1. a-SiO2 slab with 4.1 surface OH per nm², tricarbonyl(1,3-cyclohexadiene)ruthenium adsorbed on a full inhibitor layer of bis(dimethylamino)dimethylsilane (bound by SiMe2(NMe2)2 + H* → SiC4H12N* + C2H7N; 2.1 per nm²), 1.45 nm² surface unit cell: transition-state theory on rev-vdW-DF2//r²SCAN+rVV10 (remark: not checked against measurements; one patch of a glass that a learned potential made; the slab has a lower form; with estimated vibrations) Arrhenius activation energy for molecular desorption (250 °C) 0.57 eV, base-10 logarithm of the rate constant for desorption of the intact molecule in s⁻¹ at 150 °C 11.2, base-10 logarithm of the rate constant for desorption of the intact molecule in s⁻¹ at 250 °C 12.6